First-principles data

formula, space group, method, remark, bulk modulus B [GPa]
Ag2Au3Mg2Pd5, C2/m, SevenNet-l3i5 (machine-learned potential), -, 118
HfZr3Ir4Ni4, Cm, PET-OMat-S (machine-learned potential), -, 188
FeCoGa, I4mm, DFT (PBEsol), -, 171
AuClTe2, P1, r2SCAN+D3(BJ), -, 38
CsSSe2V, P-1, DFT (PBEsol), -, 18
InPd, Pm-3m, HSE06 hybrid DFT, -, 130
GeSi11, C2, DFT (PBEsol), -, 75
CrHfIrTi, I4/mmm, r2SCAN meta-GGA, doubtful, 171
Na3Sr3As2Sb, P-62m, MACE-MPA-0+D3(BJ) (machine-learned potential), -, 40
AlCa2Zn3, P6_3/mmc, DFT (PBEsol), -, 57
AlGaInP3, Cmc2_1, DFT (PBEsol), -, 79
AlFe4Hf4In3Ir2Rh2, Fmm2, PET-OMat-S (machine-learned potential), -, 170